First-principles data

Mg2Zn8Se2Te3S5 (space group Pm)
functional: HSE06
remark: doubtful: it includes the strain energy of another functional's geometry
excess enthalpy over a mechanical mixture of R3m MgZn4SeTe4 and R3m MgZn4SeS4: 10.19 meV atom⁻¹

Mg2Zn8Se2Te5S3 (space group Pm)
functional: LDA
remark: doubtful: it includes the strain energy of another functional's geometry
excess enthalpy over a mechanical mixture of R3m MgZn4SeTe4 and R3m MgZn4SeS4: 15.71 meV atom⁻¹

Mg2Zn8Se2TeS7 (space group Pm)
functional: HSE06
remark: doubtful: it includes the strain energy of another functional's geometry
excess enthalpy over a mechanical mixture of R3m MgZn4SeTe4 and R3m MgZn4SeS4: 9.944 meV atom⁻¹